Computed values

We ran ωB97X-D3(BJ) on gaseous GaMe(OMe)⁻ (singlet, anion of: methoxo(methyl)gallium) and found that its Hirshfeld charge on Ga is -0.12 e, its Hirshfeld fragment charge of the CH3 ligand is -0.39 e and its methoxo ligand charge (Hirshfeld) is -0.49 e.
When gaseous Ga(NMe3) (name: (trimethylamine)gallium) is calculated with ωB97X-D3(BJ), the Hirshfeld charge on Ga is -0.17 e, the Hirshfeld charge on the trimethylamine ligand is 0.17 e, the Ga Hirshfeld spin population is 0.88 and the Hirshfeld spin population on the trimethylamine ligand is 0.12.
We ran ωB97X-D3(BJ) on gaseous GaMePh⁺ (singlet, cation of: methyl(phenyl)gallium) and found that its Hirshfeld charge on Ga is 0.81 e, its Hirshfeld fragment charge of the CH3 ligand is 0.05 e and its Hirshfeld charge on the phenyl ligand is 0.14 e.
We ran ωB97X-D3(BJ) on gaseous GaMe2(NHMe)⁻ (doublet, anion of: dimethyl(methylamido)gallium) (remark: the ion is at best metastable) and found that its Hirshfeld charge on Ga is 0.05 e, its stockholder (Hirshfeld) charge on each methyl ligand is -0.33 e, its Hirshfeld charge on the methylamido ligand is -0.39 e, its Ga Hirshfeld spin population is 0.70, its Hirshfeld spin population on each methyl ligand is 0.1 and its Hirshfeld spin population on the methylamido ligand is 0.11.
When gaseous GaCl3(SMe2)⁻ (doublet, in loosely held pieces, anion of: trichloro(dimethyl sulfide)gallium) is calculated with ωB97X-D3(BJ), the Hirshfeld charge on Ga is 0.16 e, the Hirshfeld atomic charge of each Cl is -0.35 e, the Ga Hirshfeld spin population is 0.69 and the Hirshfeld spin on each Cl is 0.10.
When gaseous GaCl(NMe2)2⁻ (doublet, anion of: chlorobis(dimethylamido)gallium) is calculated with ωB97X-D3(BJ), the Hirshfeld charge on Ga is 0.20 e, the Hirshfeld charge on Cl is -0.41 e, the q_Hirshfeld per NMe2 ligand is -0.39 e, the Ga Hirshfeld spin population is 0.68, the Cl Hirshfeld spin population is 0.08 and the net Hirshfeld spin per N(CH3)2 fragment is 0.13.
We ran ωB97X-D3(BJ) on gaseous GaBr3(PMe3)⁺ (doublet, cation of: tribromo(trimethylphosphine)gallium) and found that its Hirshfeld charge on Ga is 0.38 e, its Hirshfeld atomic charge of each Br is -0.08 e, its Hirshfeld charge on the trimethylphosphine ligand is 0.87 e, its Ga Hirshfeld spin population is 0.06, its Hirshfeld spin on each Br is 0.08 and its Hirshfeld spin population on the PMe3 ligand is 0.71.
We ran ωB97X-D3(BJ) on gaseous GaMe2Et⁺ (doublet, cation of: ethyldimethylgallium) and found that its Hirshfeld charge on Ga is 0.68 e, its stockholder (Hirshfeld) charge on each methyl ligand is 0.00 e, its Hirshfeld partial charge on the ethyl (Et) ligand is 0.32 e, its Ga Hirshfeld spin population is 0.15, its Hirshfeld spin population on each methyl ligand is 0.05 and its Hirshfeld spin pop. on Et is 0.75.
When gaseous GaHF⁺ (singlet, cation of: fluorohydridogallium) is calculated with ωB97X-D3(BJ), the Hirshfeld charge on Ga is 1.11 e, the Hirshfeld charge on H is 0.07 e and the Hirshfeld charge on F is -0.17 e.
We ran ωB97X-D3(BJ) on gaseous GaMe2(vinyl)⁻ (doublet, anion of: dimethyl(vinyl)gallium) (remark: the ion is at best metastable) and found that its Hirshfeld charge on Ga is 0.07 e, its stockholder (Hirshfeld) charge on each methyl ligand is -0.33 e, its Hirshfeld charge on the vinyl group is -0.41 e, its Ga Hirshfeld spin population is 0.70, its Hirshfeld spin population on each methyl ligand is 0.08 and its spin population on the CH=CH2 group (Hirshfeld) is 0.13.
When gaseous GaH3 (name: gallium trihydride) is calculated with ωB97X-D3(BJ), the Hirshfeld charge on Ga is 0.39 e and the Hirshfeld atomic charge of each H is -0.13 e.
We ran ωB97X-D3(BJ) on gaseous GaBr3(PMe3)⁻ (doublet, anion of: tribromo(trimethylphosphine)gallium) and found that its Hirshfeld charge on Ga is 0.12 e, its Hirshfeld atomic charge of each Br is -0.40 e, its Hirshfeld charge on the trimethylphosphine ligand is 0.09 e, its Ga Hirshfeld spin population is 0.52, its Hirshfeld spin on each Br is 0.15 and its Hirshfeld spin population on the PMe3 ligand is 0.03.
When gaseous GaMe2(NEt2) (name: (diethylamido)dimethylgallium) is calculated with ωB97X-D3(BJ), the Hirshfeld charge on Ga is 0.50 e, the stockholder (Hirshfeld) charge on each methyl ligand is -0.16 e and the stockholder (Hirshfeld) charge of the diethylamido ligand is -0.18 e.
When gaseous GaCl3(AsH3)⁻ (doublet, in loosely held pieces, anion of: (arsine)trichlorogallium) is calculated with ωB97X-D3(BJ), the Hirshfeld charge on Ga is 0.15 e, the algebraically smallest Hirshfeld charge of an individual chlorine atom is -0.36 e, the most positive stockholder (Hirshfeld) charge of any Cl atom is -0.34 e, the Ga Hirshfeld spin population is 0.69 and the Hirshfeld spin on each Cl is 0.10.
When gaseous GaMe(NCO)⁻ (singlet, anion of: (isocyanato)(methyl)gallium) is calculated with ωB97X-D3(BJ), the Hirshfeld charge on Ga is -0.04 e, the Hirshfeld fragment charge of the CH3 ligand is -0.36 e and the Hirshfeld charge on the isocyanato ligand is -0.60 e.
When gaseous Ga(SiCl3)Cl2 (name: dichloro(trichlorosilyl)gallium) is calculated with ωB97X-D3(BJ), the Hirshfeld charge on Ga is 0.41 e, the Hirshfeld charge on the trichlorosilyl ligand is -0.02 e and the Hirshfeld charge on each terminal Cl atom bonded to the central Ga is -0.20 e.
When gaseous GaMe2(OMe)⁺ (doublet, cation of: methoxodimethylgallium) is calculated with ωB97X-D3(BJ), the Hirshfeld charge on Ga is 0.69 e, the stockholder (Hirshfeld) charge on each methyl ligand is 0.00 e, the methoxo ligand charge (Hirshfeld) is 0.32 e, the Ga Hirshfeld spin population is 0.01, the Hirshfeld spin population on each methyl ligand is 0.02 and the Hirshfeld spin population on the methoxo ligand is 0.95.
When gaseous GaCl2(OiPr)⁺ (doublet, cation of: dichloro(isopropoxo)gallium) is calculated with ωB97X-D3(BJ) (remark: the ion is at best metastable), the Hirshfeld charge on Ga is 0.65 e, the Hirshfeld atomic charge of each Cl is -0.07 e, the isopropoxide ligand charge (Hirshfeld) is 0.49 e, the Ga Hirshfeld spin population is 0.01, the Hirshfeld spin on each Cl is 0.01 and the Hirshfeld ρ_spin(OiPr) is 0.97.
We ran ωB97X-D3(BJ) on gaseous GaMe2(NEt2)⁺ (doublet, cation of: (diethylamido)dimethylgallium) and found that its Hirshfeld charge on Ga is 0.60 e, its stockholder (Hirshfeld) charge on each methyl ligand is -0.05 e, its stockholder (Hirshfeld) charge of the diethylamido ligand is 0.51 e, its Ga Hirshfeld spin population is 0.02, its Hirshfeld spin population on each methyl ligand is 0.01 and its Hirshfeld spin population of the diethylamido group is 0.95.
When gaseous GaMe(AsH3)⁺ (doublet, cation of: (arsine)(methyl)gallium) is calculated with ωB97X-D3(BJ), the Hirshfeld charge on Ga is 0.53 e, the Hirshfeld fragment charge of the CH3 ligand is 0.01 e, the Hirshfeld charge on the arsine ligand is 0.46 e, the Ga Hirshfeld spin population is 0.65, the Hirshfeld spin population on CH₃ is 0.21 and the Hirshfeld spin population on the arsine ligand is 0.13.
We ran ωB97X-D3(BJ) on gaseous GaMe2(OCH2CF3) (name: dimethyl(2,2,2-trifluoroethoxo)gallium) and found that its Hirshfeld charge on Ga is 0.56 e, its stockholder (Hirshfeld) charge on each methyl ligand is -0.14 e and its Hirshfeld charge on the 2,2,2-trifluoroethoxo ligand is -0.30 e.
We ran ωB97X-D3(BJ) on gaseous GaHMe2⁻ (doublet, anion of: hydridodimethylgallium) (remark: the ion is at best metastable) and found that its Hirshfeld charge on Ga is -0.07 e, its net Hirshfeld charge on the single-atom hydrogen ligand of the central gallium is -0.22 e, its stockholder (Hirshfeld) charge on each methyl ligand is -0.35 e, its Ga Hirshfeld spin population is 0.76, its Hirshfeld spin density on the terminal H of the central Ga atom is 0.05 and its Hirshfeld spin population on each methyl ligand is 0.09.
When gaseous GaMe2(NC4H8)⁺ (doublet, cation of: dimethyl(pyrrolidino)gallium) is calculated with ωB97X-D3(BJ), the Hirshfeld charge on Ga is 0.64 e, the stockholder (Hirshfeld) charge on each methyl ligand is -0.05 e, the Hirshfeld charge on the pyrrolidino ligand is 0.46 e, the Ga Hirshfeld spin population is 0.04, the Hirshfeld spin population on each methyl ligand is 0 and the Hirshfeld spin population on the pyrrolidino ligand is 0.97.
We ran ωB97X-D3(BJ) on gaseous GaH2Ph (name: dihydrido(phenyl)gallium) and found that its Hirshfeld charge on Ga is 0.42 e, its Hirshfeld charge on each terminal H atom bonded to the central Ga is -0.14 e and its Hirshfeld charge on the phenyl ligand is -0.15 e.